First-principles data

When the reaction O-H* + SnCl4 → O-SnCl3* + HCl on methyl-functionalized amorphous SiO2 (model of SiOCH) with 2.8 Si-CH3/nm² and 1.4 OH/nm² (supercell area 1.45 nm², p_gas = 10 Pa) is calculated with transition-state theory on optB88-vdW//r2SCAN+rVV10 (remark: r2SCAN+rVV10 missed its lab check on sticking probabilities; one patch of a glass that a learned potential made; the slab may have a lower form), the lg(r_net / s⁻¹) per site, competing pathways excluded, T = 150 °C is -1.1, the lg(r_net / s⁻¹) per site, competing pathways excluded, T = 250 °C is -1.0, the lg(r_net / s⁻¹) per site, competing pathways excluded, T = 350 °C is -0.9 and the lg(r_net / s⁻¹) per site, competing pathways excluded, T = 450 °C is -0.8.

We ran transition-state theory on r2SCAN+rVV10 on the reaction HfCl4 → HfCl3* + Cl* at a full inhibitor layer of (dimethylamino)trimethylsilane (bound by SiMe3(NMe2) + H* → SiC3H9* + C2H7N; 2.5 per nm²), less one molecule per cell, on amorphous HfO2 with 6.7 OH per 100 Å² of surface (supercell area 1.19 nm², p_gas = 10 Pa) (remark: not checked against measurements; an unconfirmed saddle; in the adsorbed product the ligand only bridges to the surface; one patch of a glass that a learned potential made; the product can fall back, so it assumes a further step that takes 1 s; with estimated vibrations) and found that its lg(r_net / s⁻¹) per site, competing pathways excluded, T = 150 °C is -2.9, its lg(r_net / s⁻¹) per site, competing pathways excluded, T = 250 °C is -2.2 and its lg(r_net / s⁻¹) per site, competing pathways excluded, T = 350 °C is -1.7.

We ran transition-state theory on rev-vdW-DF2//r2SCAN+rVV10 on the reaction pyrrole → C4H4N* + H* (by C-H scission) on W (110), bare (supercell area 1.13 nm², p_gas = 10 Pa) (remark: this method missed its lab check on sticking probabilities; assumes that the H is carried off) and found that its lg(r_net / s⁻¹) per site, competing pathways excluded, T = 150 °C is 4.4, its lg(r_net / s⁻¹) per site, competing pathways excluded, T = 250 °C is 4.4, its lg(r_net / s⁻¹) per site, competing pathways excluded, T = 350 °C is 4.4 and its lg(r_net / s⁻¹) per site, competing pathways excluded, T = 450 °C is 4.4.

We ran transition-state theory on optB88-vdW//r2SCAN+rVV10 on the reaction HfCp2Cl2 → C10H9Cl2Hf* + H* (by C-H scission; HfCp2Cl2 = dichlorobis(cyclopentadienyl)hafnium) at a full inhibitor layer of butanethiol (bound by BuSH → C4H9S* + ½ H2; 5.7 per nm²) on Ru (0001), bare (supercell area 1.57 nm², p_gas = 10 Pa) (remark: not checked against measurements; a surface atom is drawn up, over an unknown barrier; from a constrained structure, not a true saddle; the final products' energy is unknown; the inhibitors move aside, over an unknown barrier; with estimated vibrations) and found that its lg(r_net / s⁻¹) per site, competing pathways excluded, T = 150 °C is -73.1, its lg(r_net / s⁻¹) per site, competing pathways excluded, T = 250 °C is -59.4 and its lg(r_net / s⁻¹) per site, competing pathways excluded, T = 350 °C is -50.1.

We ran transition-state theory on optB88-vdW//r2SCAN+rVV10 on the reaction O-H* + HfCl4 → O-HfCl3* + HCl on OH/NH-covered β-Si3N4(0001), with 6.0 OH nm⁻² and 6.0 NH nm⁻² (supercell area 1.50 nm², p_gas = 10 Pa) (remark: r2SCAN+rVV10 missed its lab check on sticking probabilities; a lower path may exist; includes a surface proton's move; the slab has a lower form) and found that its lg(r_net / s⁻¹) per site, competing pathways excluded, T = 150 °C is -5.9, its lg(r_net / s⁻¹) per site, competing pathways excluded, T = 250 °C is -2.6, its lg(r_net / s⁻¹) per site, competing pathways excluded, T = 350 °C is -2.0 and its lg(r_net / s⁻¹) per site, competing pathways excluded, T = 450 °C is -1.8.

When the reaction HfCp(NMe2)3 → C11H22HfN3* + H* (by C-H scission; HfCp(NMe2)3 = (cyclopentadienyl)tris(dimethylamido)hafnium) at a full inhibitor layer of 1,2,4-triazole (bound by triazole → C2H2N3* + ½ H2; 5.4 per nm²) on Cu (111), bare (supercell area 1.48 nm², p_gas = 10 Pa) is calculated with transition-state theory on optB88-vdW//r2SCAN+rVV10 (remark: not checked against measurements; an unconfirmed saddle; assumes that the H is carried off; the inhibitors move aside, over an unknown barrier; with estimated vibrations), the lg(r_net / s⁻¹) per site, competing pathways excluded, T = 150 °C is -3.6, the lg(r_net / s⁻¹) per site, competing pathways excluded, T = 250 °C is -0.6 and the lg(r_net / s⁻¹) per site, competing pathways excluded, T = 350 °C is -0.6.

We ran transition-state theory on rev-vdW-DF2//r2SCAN+rVV10 on the reaction C4H4N* + H2 → pyrrole + H* at a full inhibitor layer of pyrrole (bound by pyrrole + OH* → C4H4N* + H2O; 2.7 per nm²) on amorphous Al2O3 with 7.2 OH per 100 Å² of surface (supercell area 1.11 nm², p_gas = 10 Pa) (remark: r2SCAN+rVV10 missed its lab check on layers' densities and losses; a higher saddle may lie on the way; one patch of a glass that a learned potential made; the slab has a lower form) and found that its lg(r_net / s⁻¹) per site, competing pathways excluded, T = 150 °C is -18.4, its lg(r_net / s⁻¹) per site, competing pathways excluded, T = 250 °C is -14.4, its lg(r_net / s⁻¹) per site, competing pathways excluded, T = 350 °C is -11.7 and its lg(r_net / s⁻¹) per site, competing pathways excluded, T = 450 °C is -9.8.